| formula | space group | case | functional | remark | change in relaxed work of separation per Co atom (bulk-to-surface segregation energy, negative if embrittling) [eV] | relative change in relaxed cleavage energy compared with the pristine crystal [%] |
|---|---|---|---|---|---|---|
| aluminum (Al) | #225 | cleavage fracture on a (111) plane decorated with Co_Al substitutional defects, Co areal density 3.63 nm⁻², i.e. 1 per 4 in-plane primitive cells, uncharged cell, interlayer spacing 2.30 Å at the cut | r2SCAN+rVV10 on r2SCAN geometries | the same calculation in r2SCAN missed its lab check | 0.29 | 7.5 |